Compound & System & Theory & Remark & Valence band maximum below the vacuum level [eV] \\
\hline
SbInSeTe$_2$ & 2D slab & DFT-LDA & doubtful & 4.95 \\
MoS2 & sheet, +1.6% uniaxial strain in its plane, at right angles to a shortest lattice vector & DFT-LDA & - & 6.11 \\
SnO & 2D slab, biaxial in-plane strain ε = +1% & DFT (PBE) & - & 5.24 \\
BiSbTe$_3$ & 2D slab & HSE06 hybrid DFT & doubtful & 5.35 \\
HgZnCl$_4$ & 2D slab, +1.5% in-plane uniaxial strain perpendicular to the shortest lattice vector & revPBE & - & 7.54 \\
Zr$_2$As$_2$ClBr & 2D slab & r2SCAN meta-GGA & doubtful & 5.24 \\
YOCl & sheet & RPBE & - & 7.49 \\
HfZrSiGeTe$_8$ & 2D slab, uniaxial ε = -1% along the shortest lattice translation & revPBE & doubtful & 4.56 \\
Sb2Se3 & sheet, +1% biaxial strain in its plane & DFT (PBE) & - & 5.25 \\
In$_2$Ga$_2$SSe$_3$ & 2D slab, biaxial in-plane strain ε = +1.2% & HSE06@PBE & doubtful & 6.49 \\
Bi3SbS6 & sheet & rSCAN & doubtful & 6.41 \\
MoW$_3$S$_2$Se$_6$ & 2D slab, biaxial in-plane strain ε = -1.5% & DFT (PBE) & doubtful & 5.06 \\
AgInI$_2$ & 2D slab, uniaxial ε = -0.8% along the shortest lattice translation & LAK & - & 5.65 \\
BiSb$_3$Se$_3$Te$_3$ & 2D slab & r2SCAN meta-GGA & doubtful & 5.67 \\
MgO & 2D slab & DFT-LDA & - & 4.98 \\
InS & 2D slab, biaxial in-plane strain ε = +0.75% & PBE0@PBE & - & 7.23 \\